We ran PBEsol+D3(BJ) on a sheet of SnCuBi4Te8 and found that its DOS near EF (about ±0.2 eV) is 0.336 states/eV per atom.

When NbTi3Si2Ge2 (Pmmm) is calculated with DFT-r2SCAN, the DOS near EF (about ±0.2 eV) is 0.542 states/eV per atom.

When orthorhombic HfNbTi2Si4 (hafnium niobium titanium silicide) (Pmm2) is calculated with TPSS, the DOS near EF (about ±0.2 eV) is 0.579 states/eV per atom.

We ran DFT-r2SCAN on orthorhombic Au2Cu2In3Sn intermetallic (Pmm2) (biaxially strained by +0.5% in the (001) plane) and found that its DOS near EF (about ±0.2 eV) is 0.310 states/eV per atom, its elastic strain energy is 0.304 meV atom⁻¹ and its average of the two in-plane principal stresses (tension taken as positive) is 0.507 GPa.

We ran LAK on tetragonal ScCu2 intermetallic (I4/mmm) and found that its DOS near EF (about ±0.2 eV) is 0.331 states/eV per atom and its average band velocity magnitude at EF is 5.547 10⁵ m/s.

We ran DFT-r2SCAN on rhombohedral VNb3N4 (vanadium niobium nitride) (R-3m) (under 4 GPa) and found that its DOS near EF (about ±0.2 eV) is 0.583 states/eV per atom.

When B1 GaP is calculated with DFT (LDA), the DOS near EF (about ±0.2 eV) is 0.559 states/eV per atom and the average band velocity magnitude at EF is 8.277 10⁵ m/s.

We ran rSCAN on trigonal HfZrSe2Te2 (P-3m1) (biaxially strained by -1.5% in the (0001) plane) and found that its DOS near EF (about ±0.2 eV) is 0.221 states/eV per atom.